monoclinic hafnium oxide (P21/c), Te substitutional on O (TeO), O site surrounded by 3 Hf atoms averaging 2.08 Å away, m_tot(q = 0) = 0 μB, m_tot(q = -1) = 1 μB
functional: hybrid DFT (HSE06)
remark: from an extrapolated curve; such values missed their lab check
Franck–Condon shift dFC in charge state -1, from the geometry of charge state 0: 0.68 eV
dimensionless Huang–Rhys coupling constant S for the defect relaxing in charge state -1 from its charge 0 geometry: 19